MS-PBEl predicts that rhombohedral ordered PtSi$_{0.75}$Ge$_{0.25}$ in R3m has an average volume per atom of 15.0 Å³ per atom.
DFT-HSE06 gives monoclinic NbPd$_{2}$ in C2/m an average volume per atom of 15.4 Å³ per atom.
r2SCAN+rVV10 gives trigonal TiMoS$_{3}$Te in P3m1 an E$_{form}$ of -1.04 eV per atom.
DFT-r2SCAN gives monoclinic CsVS$_{2}$ in C2/c a calculated bandgap of 0.40 eV.
DFT-HSE06 predicts that Mg2Be4S3Se3 in P3m1 has a Debye temperature from elastic constants of 421.6 K.
DFT-PBEsol predicts that HgZn3SeTe3 in Amm2 has an average volume per atom of 28.1 Å³ per atom.
MACE-MPA-0 (machine-learned potential) predicts that cubic ZrPt$_{3}$B in Pm-3m (remark: doubtful: the cell is unstable against strain in DFT) has an elastic stiffness constant C$_{11}$ of 270.1 GPa, an elastic stiffness constant C$_{12}$ of 162.2 GPa and an elastic stiffness constant C$_{44}$ of -22.66 GPa.
DFT-PBEsol predicts that monoclinic WAuSe$_{4}$ in P2/m has an isotropic aggregate V$_{S}$ of 1.655 km/s and a Debye temperature from elastic constants of 193.2 K.